Computed values

We ran rev-vdW-DF2 on the CuH(a) → Cu(a) + H(a) dissociation step on the Al-terminated (001) facet of θ-CuAl₂ (remark: the surface itself rearranges) and found that its transition-state Cu–H bond length for the bond being broken is 2.33 angstrom, its rigid-slab imaginary frequency at the first-order saddle point, given as a positive number is 423 cm^-1, its net adsorbate charge at the transition state from Bader analysis is -1.56 e and its ZPE(TS) − ZPE(reactant state) is -0.04 eV.